Within a collision-limit estimate on CCSD(T)//PBE0-D3(BJ) with Lindemann falloff, the gas-phase reaction CH3NC(CH3)NCO → CH3NC(CH3)N + CO (remark: not checked against measurements; the program warned about an electronic state; a species has a lower, rearranged form; the products need a change of spin) is found to have a log10 of an upper bound on the rate constant in s⁻¹ (300 °C, in 100 Pa of N2) of -8.3.
the gas-phase reaction CH3C(CH3)NCHCH2 → CH3C(CH2)NCHCH2 + H was studied in a collision-limit estimate on r2SCAN-D4//PBE0-D3(BJ) with Lindemann falloff (remark: not checked against measurements), where its log10 of an upper bound on the rate constant in s⁻¹ (300 °C, in 100 Pa of N2) equals -13.8.
Within a collision-limit estimate on CCSD(T)//PBE0-D3(BJ) with Lindemann falloff, the gas-phase reaction Ti(C6H6)2 → Ti(C6H6) + C6H6 (remark: not checked against measurements; the program warned about an electronic state; a ground state's spin is unsure; the products need a change of spin) is found to have a log10 of an upper bound on the rate constant in s⁻¹ (300 °C, in 100 Pa of N2) of -12.1.